DFT results

| Formula | System | Theory | Remark | O K-edge absorption intensity at the top of peak 1 of 3 (as a cross section) [Mb] | σ_peak (O K-edge, 2nd of 3 peaks) [Mb] | O K-edge NEXAFS cross section at the 3rd of 3 maxima [Mb] |
|---|---|---|---|---|---|---|
| amorphous gallium-zinc oxide (1:2 Ga:Zn) | O atom (neighbours Zn at 1.89 Å (which has 4 O), Zn at 1.92 Å (4 O), Zn at 2.00 Å (4 O), Zn at 2.13 Å (3 O); 3.31 Å from the defect) at an O vacancy (charge 0; the missing O was bonded to 1 Ga and 2 Zn; nearest metals Zn at 1.6 Å, Zn at 1.6 Å, Ga at 1.6 Å, Zn at 3.3 Å and Zn at 3.4 Å), 1 eV broadening, energy scale calibrated to ZnO's measured peak | r2SCAN with a full core hole | not checked against measurements; a learned potential made the glass | 0.89 | 0.61 | 0.43 |